{"compound": "InGaZnO4 in the amorphous state", "system": "O atom (neighbours Ga at 1.90 Å (which has 4 O), In at 2.11 Å (5 O), In at 2.13 Å (5 O); 2.66 Å from the defect) at an O vacancy holding one H (charge -1; as H on metal; the missing O was bonded to 1 In, 1 Ga and 1 Zn; nearest metals In at 1.8 Å, Zn at 1.9 Å, Ga at 2.1 Å, In at 2.7 Å and In at 3.5 Å)", "method": "r²SCAN", "remark": "such values missed their lab check; a learned potential made the glass; it may ionize in a larger cell; metals trap two of the electrons, and in HSE06 such forms are almost never as stable as charge +1", "nuclear quadrupole coupling constant C_Q of ¹⁷O [MHz]": 3.69, "EFG asymmetry parameter η": 0.58}